{"formula": "NaGaO₂", "sg": "I-42d, no. 122", "case": "(110) facet, 7.3 Å thick", "xc": "DFT-HSE06", "ionization potential [eV]": 6.71}
{"formula": "In₂SnBr₂I₂", "sg": "C2/m, no. 12", "case": "(110) facet, 12.4 Å thick", "xc": "DFT-PBEsol", "ionization potential [eV]": 5.38}